Simulation summary

Task: estimate the r2SCAN result for the 99Ru Mössbauer spectrum of FeRuRh4 (Pmmm).
Answer: isomer shift against Ru metal (Ru) -0.04 mm/s, quadrupole coupling (Ru) 0.17 mm/s and field gradient Vzz (Ru) 2.25 ×10²¹ V/m²

Task: estimate the r2SCAN result for the 99Ru Mössbauer spectrum of Na3LiRu2O6 (C2/m).
Answer: isomer shift against Ru metal (Ru) -0.28 mm/s, quadrupole coupling (Ru) 0.77 mm/s, field gradient Vzz (Ru) 10.0 ×10²¹ V/m² and field gradient's asymmetry (Ru) 0.04